Computed values

crystal  symmetry  system  functional  remark  result
amorphous phase of GeO2  -  one Ar atom, most stable location in one simulation box, center-to-nearest-atom distance in undisturbed glass: 3.15 Å, shortest contact: Ar···O 3.17 Å  r2SCAN on r2SCAN+rVV10 geometries  not checked against measurements; a learned potential made the glass  insertion energy (from the gas phase, negative when bound) -0.06 eV
Ba atom inserted into amorphous La2O3  -  in charge state +2, EF = (E_VBM + E_CBM)/2, averaged over the most favourable site per cell  r²SCAN  not checked against measurements; a learned potential made the glass; the glass settled further in some cells  E_sol vs. bulk Ba -2.67 eV; insertion energy relative to an isolated Ba atom -4.68 eV
dimolybdenum nitride  I41/amd, tetragonal  K_Mo center  optB86b-vdW on r2SCAN geometries  not checked against measurements; the host's order may not be its lowest; the perfect host can distort, which makes this less sure  dissolution energy of K with elemental bulk K and Mo as reference states 2.92 eV
one extra Bi atom in porous carbon-doped silicon oxide (SiCOH) with two methyl groups for each three Si  -  in charge state +2, EF = (E_VBM + E_CBM)/2, averaged over the most favourable site per cell  r2SCAN+rVV10 on r2SCAN geometries  not checked against measurements; the glass is a bond-switching model  E_sol vs. bulk Bi 5.19 eV; insertion energy relative to an isolated Bi atom 2.64 eV
AlTi2C  P63/mmc, hexagonal  V_Ti–Cl complex, Cl with 3 Ti neighbors, one Al vacates its site to form the antisite Al_Ti, incl. vacancy formation, μ_Cl from Cl2(g), μ_Ti from pure Ti  PBEsol on rescaled r2SCAN geometries  not checked against measurements  heat of solution without zero-point correction 1.50 eV; dissolution energy with r2SCAN zero-point correction 1.52 eV
nickel disilicide  Fm-3m, cubic  Al_Ni center  r²SCAN  not checked against measurements  dissolution energy of Al with elemental bulk Al and Ni as reference states 3.11 eV
tungsten monocarbide  P-6m2, hexagonal  Bi_W center, chemical potentials bounded by the elemental phases or spontaneous vacancy formation, competing compounds not considered  optB86b-vdW on r2SCAN geometries  not checked against measurements  dissolution energy of Bi from bulk Bi (W-rich) 8.20 eV; dissolution energy of Bi from bulk Bi (C-rich) 7.71 eV
ditantalum carbide  P-3m1, trigonal  Pd_Ta center  RPBE on r2SCAN geometries  not checked against measurements  dissolution energy of Pd with elemental bulk Pd and Ta as reference states 2.53 eV
Ti2N  P42/mnm  interstitial Cl, most stable site, Cl taken from Cl2 gas  r2SCAN+rVV10 on rescaled r2SCAN geometries  not checked against measurements; the lowest interstitial has a host atom off its site, which may take a high barrier to reach; in the undisturbed crystal it would dissolve less, bind to vacancies more strongly and perhaps move faster  heat of solution without zero-point correction 1.37 eV; dissolution energy with r2SCAN zero-point correction 1.43 eV
nickel monoaluminide  Pm-3m, cubic  Cd_Ni center, chemical potentials bounded by the elemental phases or spontaneous vacancy formation, competing compounds not considered  r²SCAN  not checked against measurements  dissolution energy of Cd from bulk Cd (Ni-rich) 2.79 eV; dissolution energy of Cd from bulk Cd (Al-rich) 1.73 eV
tantalum metal  Im-3m, cubic  bound vacancy–sulfur pair, S adjacent to 5 Ta, relative to the vacancy-free host and S2 gas  r2SCAN+rVV10 on rescaled r2SCAN geometries  not checked against measurements  heat of solution without zero-point correction -0.69 eV; dissolution energy with r2SCAN zero-point correction -0.67 eV
titanium trialuminide  I4/mmm, tetragonal  V_Al–He complex, He at V_Al, lowest-energy of the inequivalent Al sites, CN = 4 Ti + 8 Al, E_f of V_Al included, μ_He from He gas, μ_Al from pure Al  r2SCAN+rVV10 on rescaled r2SCAN geometries  not checked against measurements  heat of solution without zero-point correction 3.51 eV; dissolution energy with r2SCAN zero-point correction 3.57 eV
cobalt monosilicide  P213, cubic  H_i center, lowest-energy site, H coordinated by 3 Co and 3 Si, relative to gas-phase H2  PBEsol on rescaled r2SCAN geometries  not checked against measurements  heat of solution without zero-point correction 0.60 eV; dissolution energy with r2SCAN zero-point correction 0.68 eV
Rh atom inserted into amorphous La2Si2O7  -  in charge state +2, EF = (E_VBM + E_CBM)/2, averaged over the most favourable site per cell  DD-PBE0 on r2SCAN geometries  not checked against measurements; a learned potential made the glass; the glass settled further in some cells  insertion energy relative to an isolated Rh atom -2.57 eV
W atom inserted into amorphous HfO2  -  in charge state +5, EF = (E_VBM + E_CBM)/2, averaged over the most favourable site per cell  r2SCAN+rVV10 on r2SCAN geometries  not checked against measurements; a learned potential made the glass  E_sol vs. bulk W 1.11 eV; insertion energy relative to an isolated W atom -7.24 eV
ZrC  Fm-3m  Sb on C's site  RPBE on r2SCAN geometries  not checked against measurements  dissolution energy of Sb with bulk Sb and diamond as reference states 5.08 eV
added V atom in a-Ta50N32O18  -  relaxed from the largest voids, site-averaged  RPBE on r2SCAN geometries  not checked against measurements; a learned potential made the glass; an estimate, as the glass settled further at some sites  E_sol vs. bulk V 0.42 eV
platinum dialuminide  Fm-3m, cubic  Ni_Al center  optB86b-vdW on r2SCAN geometries  not checked against measurements  dissolution energy of Ni with elemental bulk Ni and Al as reference states 1.39 eV
SiO2 glass of ordinary density modelled by the bond-switching method  -  one Cl2 molecule, most stable location in one simulation box, center-to-nearest-atom distance in undisturbed glass: 2.88 Å, shortest contact: Cl···O 3.10 Å  rev-vdW-DF2 on r2SCAN+rVV10 geometries  not checked against measurements; the glass is a bond-switching model  insertion energy (from the gas phase, negative when bound) -0.40 eV
Rh atom inserted into amorphous ZrO2  -  in charge state +1, EF = (E_VBM + E_CBM)/2, averaged over the most favourable site per cell  r2SCAN+rVV10 on r2SCAN geometries  not checked against measurements; a learned potential made the glass  E_sol vs. bulk Rh 1.37 eV; insertion energy relative to an isolated Rh atom -4.42 eV
hafnium diboride  P6/mmm, hexagonal  Ca_Hf center, chemical potentials bounded by the elemental phases or spontaneous vacancy formation, competing compounds not considered  optB86b-vdW on r2SCAN geometries  not checked against measurements; may not be converged with the cell's size  dissolution energy of Ca from bulk Ca (Hf-rich) 2.29 eV; dissolution energy of Ca from bulk Ca (B-rich) -0.83 eV
Au atom inserted into amorphous HfO2  -  in charge state +3, EF = (E_VBM + E_CBM)/2, averaged over the most favourable site per cell  PBEsol on r2SCAN geometries  not checked against measurements; a learned potential made the glass; the glass settled further in some cells  E_sol vs. bulk Au 4.88 eV; insertion energy relative to an isolated Au atom 1.15 eV
TiB2  P6/mmm  interstitial Cl, most stable site, Cl next to 1 B and 3 Ti, Cl taken from Cl2 gas  RPBE on rescaled r2SCAN geometries  not checked against measurements  heat of solution without zero-point correction 11.83 eV; dissolution energy with r2SCAN zero-point correction 11.91 eV
hafnium monocarbide  Fm-3m, cubic  Si_Hf center  PBEsol on r2SCAN geometries  not checked against measurements  dissolution energy of Si with elemental bulk Si and Hf as reference states 5.40 eV